Simulation summary

Within DFT-r2SCAN, MgZn4Al (F-43m) is found to have a 400–700 nm absorption cross section per volume of a sphere in water in the small-particle limit of 4.7 μm²/μm³ and a 700–1350 nm absorption cross section per volume of a sphere in water in the small-particle limit of 1.0 μm²/μm³.
In1 Pd6 Ta1 (P4/mmm) was studied in DFT-r2SCAN, where its 400–700 nm absorption cross section per volume of a sphere in water in the small-particle limit equals 9.6 μm²/μm³ and its 700–1350 nm absorption cross section per volume of a sphere in water in the small-particle limit equals 2.2 μm²/μm³.
Within DFT-r2SCAN, As1 Ir1 Y1 (I4_1md) is found to have a 400–700 nm absorption cross section per volume of a sphere in water in the small-particle limit of 18 μm²/μm³ and a 700–1350 nm absorption cross section per volume of a sphere in water in the small-particle limit of 6.8 μm²/μm³.
Within DFT-r2SCAN, Ag1 Cu3 (Pmmm) is found to have a 400–700 nm absorption cross section per volume of a sphere in water in the small-particle limit of 30 μm²/μm³ and a 700–1350 nm absorption cross section per volume of a sphere in water in the small-particle limit of 0.95 μm²/μm³.